crystal & space group & theory & relative energy vs. the R$\bar{3}$c polymorph [meV per atom] \\
\hline
orthorhombic CO$_2$ (carbon dioxide) & Cmce, no. 64 & rVV10 & -1.15 \\